{"formula": "2H-SiC", "case": "(10-10) facet, 5.4 Å film, hydrogen-capped", "xc": "PET-OMat-S (machine-learned potential)", "excess energy per unit surface area vs. the bulk and free H2 molecules [J/m2]": -0.158}
{"formula": "4H-Ge", "case": "(0001) facet, 6.7 Å film, hydrogen-capped", "xc": "MACE-MPA-0 (machine-learned potential)", "excess energy per unit surface area vs. the bulk and free H2 molecules [J/m2]": 0.300}